DFT results

rev-vdW-DF2//r2SCAN+rVV10 gives the reaction [C2H3O2]* + AlMe2(OiPr) → Me* + [C2H3O2]AlMe(OiPr) (AlMe2(OiPr) = isopropoxodimethylaluminium) at a full inhibitor layer of acetic acid (bound by AcOH + OH* → C2H3O2* + H2O; 3.4 per nm²) on a-SiO2 slab with 4.1 surface OH per nm² (cell footprint 1.45 nm²) (remark: not checked against measurements; an unconfirmed saddle; one patch of a glass that a learned potential made; the slab has a lower form) an apparent barrier (transition state vs. separated reactants) of 0.37 eV and an activation energy from the adsorbed state of 1.63 eV.